Simulation summary

The 119Sn Mössbauer spectrum of orthorhombic Ag6SnTe4 (space group Fmm2) was studied in r²SCAN+rVV10, where its EFG asymmetry (Sn) equals 0.39.